{"compound": "Ba4CaSe3S2", "space_group": "Cm", "method": "PET-OMat-S (machine-learned potential)", "average volume per atom [Å³ per atom]": 34}
{"compound": "RhTa", "space_group": "P4/nmm", "method": "PET-OMat-S (machine-learned potential)", "remark": "without LO-TO splitting", "highest-frequency Γ mode without LO–TO splitting [cm^-1]": 197}
{"compound": "CMn2", "space_group": "P-3m1", "method": "HSE06", "lowest optical phonon frequency at Γ (imaginary shown as negative) [cm^-1]": 206.9}
{"compound": "GaAuZr2", "space_group": "I4/mmm", "method": "PBEsol", "c-axis resistivity–mean free path product [10⁻¹⁶ Ω m²]": 15.71, "VRH Poisson's ratio": 0.383, "polycrystalline longitudinal sound velocity [km/s]": 4.175, "polycrystalline transverse sound velocity [km/s]": 1.817, "Debye temperature Θ_D from the average sound velocity [K]": 230.8}